Simulation summary

compound; system; functional; remark; result
clean platinum (111) surface; ordered monolayer of the sulfonic acid C8H18O3S (R-SO3H → RSO3* + ½ H2, R = octyl), 5 molecules per nm², 1 per cell; r2SCAN+rVV10 on rev-vdW-DF2 geometries; "not checked against measurements; includes a rearrangement of the surface"; energy of reaction per attached molecule starting from the unfunctionalised substrate and the gas (negative if downhill) -1.26 eV
clean wz-ZnO(10-10) surface; ordered monolayer of the carboxylic acid C19H38O2 (R-COOH → RCOO* + H*, R = octadecyl, H* on a surface anion), 4.47 molecules per nm², 3 per cell; r2SCAN+rVV10 on rev-vdW-DF2 geometries; not checked against measurements; energy of reaction per attached molecule starting from the unfunctionalised substrate and the gas (negative if downhill) -3.57 eV
clean rhodium (111) surface; ordered monolayer of the carboxylic acid C11H5F17O2 (R-COOH → RCOO* + ½ H2, R = 1H,1H,2H,2H-perfluorodecyl), 2.68 molecules per nm², 1 per cell; optB88-vdW on rev-vdW-DF2 geometries; not checked against measurements; energy of reaction per attached molecule starting from the unfunctionalised substrate and the gas (negative if downhill) -2.10 eV
clean silver (111) surface; ordered monolayer of the phosphonic acid C4H11O3P (R-PO(OH)2 → RPO3* + H2, R = butyl), 3.47 molecules per nm², 1 per cell; rev-vdW-DF2; not checked against measurements; "energy of reaction per attached molecule starting from the unfunctionalised substrate and the gas (negative if downhill) -0.16 eV; reaction energy per unit area relative to the uncoated surface and gas-phase molecules (negative = favorable) -0.5 eV/nm²; bare-surface work function Φ_0 4.76 eV"
clean copper (100) surface; ordered monolayer of the thiol C6HF5S (R-SH → RS* + ½ H2, R = pentafluorophenyl), 3.16 molecules per nm², 2 per cell; rev-vdW-DF2; "not checked against measurements; without the metal adatoms that real thiolates bind"; "energy of reaction per attached molecule starting from the unfunctionalised substrate and the gas (negative if downhill) -1.68 eV; reaction energy per unit area relative to the uncoated surface and gas-phase molecules (negative = favorable) -5.3 eV/nm²"
bare WC(0001), ending in W; ordered monolayer of the amine C8H19N (R-NH2 → RNH2*, R = octyl), 3.9 molecules per nm², 2 per cell; optB88-vdW on rev-vdW-DF2 geometries; not checked against measurements; energy of reaction per attached molecule starting from the unfunctionalised substrate and the gas (negative if downhill) -2.00 eV
anatase-type TiO2 with a clean exposed (101) plane; ordered monolayer of the alcohol C10H5F17O (R-OH → RO* + H*, R = 1H,1H,2H,2H-perfluorodecyl, H* on a surface anion), 2.07 molecules per nm², 2 per cell; BEEF-vdW on rev-vdW-DF2 geometries; not checked against measurements; energy of reaction per attached molecule starting from the unfunctionalised substrate and the gas (negative if downhill) -1.39 eV
bare (0001) surface of θ-TaN ending in an Ta layer; ordered monolayer of the thiol C4H10S (R-SH → RS* + ½ H2, R = butyl), 4.48 molecules per nm², 1 per cell; optB88-vdW on rev-vdW-DF2 geometries; "not checked against measurements; the uncoated surface has a lower, rebuilt form"; energy of reaction per attached molecule starting from the unfunctionalised substrate and the gas (negative if downhill) -3.26 eV
clean aluminum (111) surface; ordered monolayer of the carboxylic acid C12H24O2 (R-COOH → RCOO* + ½ H2, R = undecyl), 4.15 molecules per nm², 2 per cell; BEEF-vdW on rev-vdW-DF2 geometries; "not checked against measurements; a thicker slab binds a little more weakly"; energy of reaction per attached molecule starting from the unfunctionalised substrate and the gas (negative if downhill) -2.34 eV
H-terminated diamond(111), with one H on each top C atom; ordered monolayer of the alkene C8H8 (C-H* + R-CH=CH2 → C-CH2CH2R*, R = phenyl), 5.21 molecules per nm², 2 per cell; optB88-vdW on rev-vdW-DF2 geometries; not checked against measurements; energy of reaction per attached molecule starting from the unfunctionalised substrate and the gas (negative if downhill) -0.37 eV
4H-SiC (0001) bearing a single OH on each uppermost Si atom; ordered monolayer of the silanetriol C4H12O3Si (O-H* + R-Si(OH)3 → O-Si(OH)2R* + H2O, R = butyl), 4.07 molecules per nm², 1 per cell; r2SCAN+rVV10 on rev-vdW-DF2 geometries; "not checked against measurements; on the hexagonally stacked one of this polytype's two terraces; the silanes aren't cross-linked"; energy of reaction per attached molecule starting from the unfunctionalised substrate and the gas (negative if downhill) -0.72 eV
bare CoSi2(111), ending in a Si-Co-Si trilayer; ordered monolayer of the thiol C18H38S (R-SH → RS* + ½ H2, R = octadecyl), 4.1 molecules per nm², 2 per cell; optB88-vdW on rev-vdW-DF2 geometries; not checked against measurements; energy of reaction per attached molecule starting from the unfunctionalised substrate and the gas (negative if downhill) -3.33 eV